At the DFT (r2SCAN) level, CuCmO2 (R-3m, No. 166) shows a total magnetization of 0.00 μB per formula unit. According to DFT (r2SCAN), BaCu3Zn (P2_1/m, No. 11) has a real part of the dielectric function at 633 nm of -8.7 and an ε″(633 nm) of 13. According to DFT (r2SCAN), K3YbV2O8 (P-3m1, No. 164) has an electron effective mass of 48.00 m0. According to DFT (r2SCAN), BaRh2B2 (Fddd) has an E_form of -0.53 eV per atom. According to DFT (r2SCAN), CaZr2Rh3 (P4/mmm, No. 123) has a cell volume per atom of 18.8 Å3/atom. At the r2SCAN+rVV10 level, Cs2ThI4Br2 (C2/m, No. 12) shows an electron occupation of the 5p subshell per cesium atom of 6.0, an occupied Cs 5p band center relative to the valence band maximum of -7.18 eV, an electron occupation of the 6d subshell per thorium atom of 2.3, an electron occupation of the 5f subshell per thorium atom of 0.6, an occupied Th 5f band center relative to the valence band maximum of -0.88 eV and an electron occupation of the 5p subshell per iodine atom of 5.4. At the DFT (r2SCAN) level, NbPt5 (Cmmm) (remark: metallic, and in good metals electrons carry most of the heat) shows a Pugh's ductility index (B/G) of 2.97, a longitudinal sound velocity of 4.47 km s⁻¹, a transverse elastic wave velocity vt of 2.16 km s⁻¹, a mean sound velocity vm of 2.43 km s⁻¹, a Debye characteristic temperature of 289 K and a κL,min of 0.78 W m-1 K-1. At the DFT (r2SCAN) level, YMgSi2 (I4_1/amd, No. 141) shows a (ρλ)_max (worst transport axis) of 68.5 ×10⁻¹⁶ Ω m². At the DFT (r2SCAN) level, potassium ditellurite (K2Te2O5) (P2_1/c, No. 14) shows a m*_DOS (electrons) of 2.5 m0, a NC (300 K) of 9.8e+19 cm^-3, an E_CB2 − E_CB1 of 0.00 eV, a hole eff. mass of 2.5 m0, a density-of-states mass md* for holes of 3.8 m0 and an effective DOS Nv (T = 300 K) of 1.9e+20 cm^-3. According to DFT (r2SCAN), Ti4C2SeS (P-6m2, No. 187) has a Vzz(C) of 0.33 ×10²¹ V/m², a quadrupole asymmetry parameter for carbon of 0.00, a Vzz(Se) of 5.82 ×10²¹ V/m², a quadrupole asymmetry parameter for selenium of 0.00, a Vzz(S) of 1.93 ×10²¹ V/m² and a quadrupole asymmetry parameter for sulfur of 0.00. At the r2SCAN+rVV10 shifted to the HSE06 gap level, FrRb3Na2Bi2 (P3m1, No. 156) shows a long-wavelength limit of the optical refractive index n∞ of 2.89, an electronic part of the relative permittivity (εel) of 8.34, a refractive index at a wavelength of 589 nm of 2.96, a Δn (long-wavelength limit) of 0.201, a Δn at 589 nm of 0.188 and an absorption threshold for vertical transitions at α = 1 μm⁻¹ of 0.58 eV. According to DFT (r2SCAN), Ca4PdAu (P4/mmm, No. 123) (remark: metallic, and in good metals electrons carry most of the heat) has a Pugh's ductility index (B/G) of 2.89, a longitudinal sound velocity of 3.55 km s⁻¹, a transverse elastic wave velocity vt of 1.73 km s⁻¹, a mean sound velocity vm of 1.94 km s⁻¹, a Debye characteristic temperature of 186 K and a κL,min of 0.40 W m-1 K-1. According to r2SCAN shifted to the HSE06 gap, CsRa2BiO5 (Immm, No. 71) has a computed optical absorption onset relative to Eg of 0.41 eV, an absorption threshold for vertical transitions at α = 10 μm⁻¹ of 3.40 eV, a direct-transition absorption coefficient α(589 nm) of 0.00 per μm and an ideal solar conversion efficiency of a 0.5 micron thick PV cell without phonon-assisted absorption of 4.5 %. At the DFT (r2SCAN) level, TiIrPtGa (I-4m2) shows an electron occupation of the 3d subshell per titanium atom of 2.8, a normalized first moment of the occupied Ti 3d projected density of states about EF of -3.08 eV, an electron occupation of the 5d subshell per iridium atom of 8.0, a normalized first moment of the occupied Ir 5d projected density of states about EF of -3.51 eV, an electron occupation of the 5d subshell per platinum atom of 8.9 and a normalized first moment of the occupied Pt 5d projected density of states about EF of -4.58 eV. At the DFT (r2SCAN) level, Tm3Fe4Ge4 (Immm) shows an E_form of -0.53 eV per atom. According to r2SCAN+U, Y2Co(SO4)2(TeO3)2 (P-1, No. 2) has a mh at 6° to [100] of 4.2 m0 and an effective mass of holes at 12° to the ac-plane normal of 26 m0.